First-principles data

According to r2SCAN+U, Y2FeAlO6 (P21/c) (at 600 K) has a frequency below which phonons contribute 50% of κL in 100 nm grains of 90 cm-1 and a frequency below which phonons contribute 90% of κL in 100 nm grains of 312 cm-1.
According to r2SCAN+U, SnCrAlO6 (P42nm, #102) (at a temperature of 300 K) has a frequency below which phonons contribute 50% of κL in 100 nm grains of 116 cm-1 and a frequency below which phonons contribute 90% of κL in 100 nm grains of 301 cm-1.
According to r2SCAN+U+rVV10, CdCl2-type nickel dioxide (at a temperature of 600 K) has a frequency below which phonons contribute 50% of κL in 100 nm grains of 213 cm-1 and a frequency below which phonons contribute 90% of κL in 100 nm grains of 382 cm-1.
According to r2SCAN, ZnGeF6 (zinc hexafluorogermanate) (R-3, #148) (at a temperature of 300 K) has a frequency below which phonons contribute 50% of κL in 100 nm grains of 70 cm-1 and a frequency below which phonons contribute 90% of κL in 100 nm grains of 178 cm-1.
At the r2SCAN level, In2CaP2 (P63/mmc, #194) (at a temperature of 600 K) shows a frequency below which phonons contribute 50% of κL in 100 nm grains of 61 cm-1 and a frequency below which phonons contribute 90% of κL in 100 nm grains of 163 cm-1.
At the r2SCAN level, ScBa2HO3 (I4mm, #107) (at a temperature of 300 K) shows a frequency below which phonons contribute 50% of κL in 100 nm grains of 67 cm-1 and a frequency below which phonons contribute 90% of κL in 100 nm grains of 340 cm-1.
According to r2SCAN+U, Ba3NiSb2O9 (P63/mmc) (at 600 K) has a frequency below which phonons contribute 50% of κL in 100 nm grains of 68 cm-1 and a frequency below which phonons contribute 90% of κL in 100 nm grains of 353 cm-1.
According to r2SCAN, AlScSr2O5 (Cmc21, #36) (at a temperature of 600 K) has a frequency below which phonons contribute 50% of κL in 100 nm grains of 99 cm-1 and a frequency below which phonons contribute 90% of κL in 100 nm grains of 433 cm-1.
According to r2SCAN, monoclinic scandium oxyfluoride (at a temperature of 300 K) has a frequency below which phonons contribute 50% of κL in 100 nm grains of 141 cm-1 and a frequency below which phonons contribute 90% of κL in 100 nm grains of 420 cm-1.
At the r2SCAN level, Sr3MoO6 (R-3) (at 300 K) shows a frequency below which phonons contribute 50% of κL in 100 nm grains of 58 cm-1 and a frequency below which phonons contribute 90% of κL in 100 nm grains of 157 cm-1.
According to r2SCAN+U, SrMgVP2O8 (P-1, #2) (at a temperature of 300 K) has a frequency below which phonons contribute 50% of κL in 100 nm grains of 66 cm-1 and a frequency below which phonons contribute 90% of κL in 100 nm grains of 216 cm-1.
At the r2SCAN+rVV10 level, ordered GaSe0.5S0.5 (P-3m1, #164) (at a temperature of 600 K) shows a frequency below which phonons contribute 50% of κL in 100 nm grains of 73 cm-1 and a frequency below which phonons contribute 90% of κL in 100 nm grains of 123 cm-1.
According to r2SCAN+rVV10, RbCaAs (P4/nmm) (at 600 K) has a frequency below which phonons contribute 50% of κL in 100 nm grains of 75 cm-1 and a frequency below which phonons contribute 90% of κL in 100 nm grains of 207 cm-1.
According to r2SCAN+U, IrScFeO6 (P-31c, #163) (at a temperature of 300 K) has a frequency below which phonons contribute 50% of κL in 100 nm grains of 81 cm-1 and a frequency below which phonons contribute 90% of κL in 100 nm grains of 265 cm-1.
At the r2SCAN+rVV10 level, Ra2H2Te (I4/mmm, #139) (at a temperature of 300 K) shows a frequency below which phonons contribute 50% of κL in 100 nm grains of 51 cm-1 and a frequency below which phonons contribute 90% of κL in 100 nm grains of 80 cm-1.
According to r2SCAN+rVV10, MgPSe2S (C2/m) (at 300 K) has a frequency below which phonons contribute 50% of κL in 100 nm grains of 51 cm-1 and a frequency below which phonons contribute 90% of κL in 100 nm grains of 108 cm-1.
At the r2SCAN level, LaSbO4 (P21/c) (at 300 K) shows a frequency below which phonons contribute 50% of κL in 100 nm grains of 66 cm-1 and a frequency below which phonons contribute 90% of κL in 100 nm grains of 303 cm-1.
According to r2SCAN, RuSrBa2O6 (I4/m, #87) (at a temperature of 300 K) has a frequency below which phonons contribute 50% of κL in 100 nm grains of 81 cm-1 and a frequency below which phonons contribute 90% of κL in 100 nm grains of 400 cm-1.
At the r2SCAN+rVV10 level, AuBiO2 (P21/m, #11) (at a temperature of 300 K) shows a frequency below which phonons contribute 50% of κL in 100 nm grains of 46 cm-1 and a frequency below which phonons contribute 90% of κL in 100 nm grains of 218 cm-1.
At the r2SCAN+rVV10 level, CdIn2Se4 (cadmium indium selenide) (I-42m, #121) (at a temperature of 300 K) shows a frequency below which phonons contribute 50% of κL in 100 nm grains of 41 cm-1 and a frequency below which phonons contribute 90% of κL in 100 nm grains of 71 cm-1.
At the r2SCAN+rVV10 level, SnGaCuSe4 (I-4, #82) (at a temperature of 300 K) shows a frequency below which phonons contribute 50% of κL in 100 nm grains of 43 cm-1 and a frequency below which phonons contribute 90% of κL in 100 nm grains of 73 cm-1.
At the r2SCAN+U level, U2CoO6 (P321, #150) (at a temperature of 300 K) shows a frequency below which phonons contribute 50% of κL in 100 nm grains of 56 cm-1 and a frequency below which phonons contribute 90% of κL in 100 nm grains of 142 cm-1.
According to r2SCAN+rVV10, GaInAg2Te4 (I-4, #82) (at a temperature of 300 K) has a frequency below which phonons contribute 50% of κL in 100 nm grains of 30 cm-1 and a frequency below which phonons contribute 90% of κL in 100 nm grains of 75 cm-1.
According to r2SCAN, CaB2C2 (I4/mcm, #140) (at a temperature of 600 K) has a frequency below which phonons contribute 50% of κL in 100 nm grains of 339 cm-1 and a frequency below which phonons contribute 90% of κL in 100 nm grains of 756 cm-1.
At the r2SCAN+U level, Ba2MnGe2O7 (P-421m) (at 300 K) shows a frequency below which phonons contribute 50% of κL in 100 nm grains of 47 cm-1 and a frequency below which phonons contribute 90% of κL in 100 nm grains of 302 cm-1.
According to r2SCAN+U, ZnCoTi(PO4)3 (R3c) (at 300 K) has a frequency below which phonons contribute 50% of κL in 100 nm grains of 70 cm-1 and a frequency below which phonons contribute 90% of κL in 100 nm grains of 260 cm-1.
At the r2SCAN+U level, Mn3Cr2Si3O12 (Ia-3d) (at 300 K) shows a frequency below which phonons contribute 50% of κL in 100 nm grains of 79 cm-1 and a frequency below which phonons contribute 90% of κL in 100 nm grains of 380 cm-1.
According to r2SCAN, PrAlO3 (praseodymium aluminate) (R-3c, #167) (at a temperature of 600 K) has a frequency below which phonons contribute 50% of κL in 100 nm grains of 267 cm-1 and a frequency below which phonons contribute 90% of κL in 100 nm grains of 544 cm-1.
According to r2SCAN, RhScCa3O6 (R-3c, #167) (at a temperature of 600 K) has a frequency below which phonons contribute 50% of κL in 100 nm grains of 105 cm-1 and a frequency below which phonons contribute 90% of κL in 100 nm grains of 318 cm-1.
At the r2SCAN+rVV10 level, LuOBr (lutetium oxybromide) (P4/nmm, #129) (at a temperature of 600 K) shows a frequency below which phonons contribute 50% of κL in 100 nm grains of 94 cm-1 and a frequency below which phonons contribute 90% of κL in 100 nm grains of 495 cm-1.
According to r2SCAN+U, rhombohedral cobalt hexafluorozirconate (at a temperature of 300 K) has a frequency below which phonons contribute 50% of κL in 100 nm grains of 69 cm-1 and a frequency below which phonons contribute 90% of κL in 100 nm grains of 216 cm-1.
At the r2SCAN level, Tm2O2CN2 (P-3m1, #164) (at a temperature of 600 K) shows a frequency below which phonons contribute 50% of κL in 100 nm grains of 87 cm-1 and a frequency below which phonons contribute 90% of κL in 100 nm grains of 195 cm-1.